Calculated properties

Formula & System & Functional & Remark & ΔBE(Al 2p3/2) vs. the substrate peak [eV] \\
\hline
amorphous Al2O3 with 7.2 OH per nm² & surface Al atom (bonded to 5 O, and to N of the adsorbate; 2.0 Å below the adsorbate-free surface's top heavy atom) beside intact adsorbed aniline, coverage 0.90 per nm² & PBEsol ΔSCF on r2SCAN+rVV10 geometries & one small patch, and a learned potential made the glass; the surface is metastable, as it has a lower form & 0.53 \\